polar orthorhombic (Pca21) HfO2 with N on 1.56% of the anion sites and H on 1.56% of the anion sites, stress-free, Hf32O62NH cell, single domain, axis 1 the long one and 3 along the polarization as counted from fluorite by DFT-r2SCAN (remark: not checked against measurements) -> elastic constant C11 393 GPa, elastic constant C22 414 GPa, elastic constant C33 413 GPa, elastic constant C23 135 GPa, elastic constant C13 114 GPa, elastic constant C12 148 GPa
Mg-doped wurtzite ZnS with Mg on 25% of cation sites, stress-free, one quasi-random Zn36Mg12S48 cell, single domain by DFT-r2SCAN (remark: not checked against measurements) -> elastic constant C11 115 GPa, elastic constant C12 56 GPa, elastic constant C13 45 GPa, elastic constant C33 131 GPa, elastic constant C44 26 GPa
wurtzite GaN with Ca on 25% of the cation sites and Nb on 12.5% of the cation sites, stress-free, one quasi-random Ga30Ca12Nb6N48 cell, single domain by DFT-r2SCAN (remark: not checked against measurements) -> elastic constant C11 210 GPa, elastic constant C12 99 GPa, elastic constant C13 86 GPa, elastic constant C33 146 GPa, elastic constant C44 43 GPa
polar orthorhombic (Pca21) HfO2 with Y on 12.5% of the cation sites and compensating vacancies on 3.12% of the O sites, (111) film at -2% biaxial strain, one quasi-random Hf28Y4O62 cell, single domain, axis 1 the long one and 3 along the polarization as counted from fluorite by DFT (LDA) (remark: not checked against measurements) -> elastic constant C11 407 GPa, elastic constant C22 413 GPa, elastic constant C33 411 GPa, elastic constant C23 154 GPa, elastic constant C13 155 GPa, elastic constant C12 180 GPa
polar Pca2₁ phase of HfO2 with 3.12 cat.% Al and H on 1.56% of anion sites, stress-free, one quasi-random Hf31AlO63H cell, single domain, axis 1 the long one and 3 along the polarization as counted from fluorite by r²SCAN+rVV10 (remark: not checked against measurements) -> elastic constant C11 392 GPa, elastic constant C22 408 GPa, elastic constant C33 397 GPa, elastic constant C23 132 GPa, elastic constant C13 115 GPa, elastic constant C12 150 GPa
Sc-doped polar orthorhombic ZrO2 (Pca2₁) with Sc on 12.5% of cation sites and charge-compensating vacancies on 3.12% of O sites, (111) film at 0% biaxial strain, one quasi-random Zr28Sc4O62 cell, single domain, axis 1 the long one and 3 along the polarization as counted from fluorite by DFT (LDA) (remark: not checked against measurements; the polar phase is strongly distorted) -> elastic constant C11 314 GPa, elastic constant C22 414 GPa, elastic constant C33 417 GPa, elastic constant C23 143 GPa, elastic constant C13 107 GPa, elastic constant C12 144 GPa
polar Pca2₁ phase of ZrO2 with 3.12 cat.% V and N on 1.56% of anion sites, stress-free, one quasi-random Zr31VO63N cell, single domain, axis 1 the long one and 3 along the polarization as counted from fluorite by DFT-r2SCAN (remark: not checked against measurements) -> elastic constant C11 320 GPa, elastic constant C22 376 GPa, elastic constant C33 375 GPa, elastic constant C23 123 GPa, elastic constant C13 93 GPa, elastic constant C12 120 GPa
wurtzite Zn0.67Mg0.33O with scandium substituted on 12.5% of cation sites and a compensating cation-vacancy concentration of 6.25% of cation sites, stress-free, one quasi-random Zn23Mg16Sc6O48 cell, single domain by DFT-HSE06 (remark: not checked against measurements) -> elastic constant C11 172 GPa, elastic constant C12 101 GPa, elastic constant C13 84 GPa, elastic constant C33 106 GPa, elastic constant C44 48 GPa
polar orthorhombic (Pca21) ZrO2 with Nd on 6.25% of the cation sites and compensating vacancies on 1.56% of the O sites, (001) film at 0% biaxial strain, one quasi-random Zr30Nd2O63 cell, single domain, axis 1 the long one and 3 along the polarization as counted from fluorite by DFT-r2SCAN (remark: not checked against measurements) -> elastic constant C11 325 GPa, elastic constant C22 360 GPa, elastic constant C33 360 GPa, elastic constant C23 120 GPa, elastic constant C13 100 GPa, elastic constant C12 127 GPa
Be-doped wurtzite ZnO with Be on 8.33% of cation sites, (0001) film at +3% biaxial strain, one quasi-random Zn44Be4O48 cell, single domain by r²SCAN+rVV10 (remark: not checked against measurements) -> elastic constant C11 207 GPa, elastic constant C12 115 GPa, elastic constant C13 108 GPa, elastic constant C33 174 GPa, elastic constant C44 48 GPa
Pca21-phase Hf0.5Zr0.5O2 doped with 6.25% Gd and 3.12% Ge (cation-site basis) and containing 1.56% compensating O vacancies (O-site basis), stress-free, one quasi-random Zr15Hf14Gd2GeO63 cell, single domain, axis 1 the long one and 3 along the polarization as counted from fluorite by DFT-r2SCAN (remark: not checked against measurements) -> elastic constant C11 314 GPa, elastic constant C22 381 GPa, elastic constant C33 384 GPa, elastic constant C23 128 GPa, elastic constant C13 104 GPa, elastic constant C12 127 GPa
Sr-doped polar orthorhombic Hf0.5Zr0.5O2 (Pca2₁) with Sr on 6.25% of cation sites and charge-compensating vacancies on 3.12% of O sites, (001) film at +2% biaxial strain, one quasi-random Hf15Zr15Sr2O62 cell, single domain, axis 1 the long one and 3 along the polarization as counted from fluorite by DFT (LDA) (remark: not checked against measurements) -> elastic constant C11 297 GPa, elastic constant C22 338 GPa, elastic constant C33 323 GPa, elastic constant C23 106 GPa, elastic constant C13 98 GPa, elastic constant C12 101 GPa
polar orthorhombic (Pca21) ZrO2 with C on 3.12% of the anion sites and compensating vacancies on 3.12% of the O sites, stress-free, Zr32C2O60 cell, single domain, axis 1 the long one and 3 along the polarization as counted from fluorite by DFT (LDA) (remark: not checked against measurements) -> elastic constant C11 371 GPa, elastic constant C22 406 GPa, elastic constant C33 400 GPa, elastic constant C23 145 GPa, elastic constant C13 130 GPa, elastic constant C12 159 GPa
polar orthorhombic (Pca21) Hf0.5Zr0.5O2 with Ta on 12.5% of the cation sites and N on 6.25% of the anion sites, stress-free, one quasi-random Hf14Zr14Ta4O60N4 cell, single domain, axis 1 the long one and 3 along the polarization as counted from fluorite by DFT-r2SCAN (remark: not checked against measurements) -> elastic constant C11 370 GPa, elastic constant C22 411 GPa, elastic constant C33 411 GPa, elastic constant C23 136 GPa, elastic constant C13 107 GPa, elastic constant C12 137 GPa
polar o-HfO2 co-doped on the cation sublattice with Sr (6.25%) and Mo (6.25%), stress-free, one quasi-random Hf28Sr2Mo2O64 cell, single domain, axis 1 the long one and 3 along the polarization as counted from fluorite by DFT-PBEsol (remark: not checked against measurements) -> elastic constant C11 312 GPa, elastic constant C22 356 GPa, elastic constant C33 351 GPa, elastic constant C23 120 GPa, elastic constant C13 98 GPa, elastic constant C12 122 GPa
Lu-doped wurtzite GaN with Lu on 33.3% of cation sites, (0001) film at +2% biaxial strain, one quasi-random Ga32Lu16N48 cell, single domain by DFT (LDA) (remark: not checked against measurements) -> elastic constant C11 249 GPa, elastic constant C12 124 GPa, elastic constant C13 118 GPa, elastic constant C33 196 GPa, elastic constant C44 79 GPa